DFT results

* Pd₂Au₂AgCu₂ [#12], neutral Au vacancy, 28 atoms per supercell: DFT (r2SCAN) mean outward displacement of first-shell atoms from the defect site -0.062 angstrom, largest host-atom relaxation distance 0.250 angstrom
* ZrTiPd(101) slab [#123], 12.2 Å thick: DFT-PBEsol specific surface energy 2.10 J/m2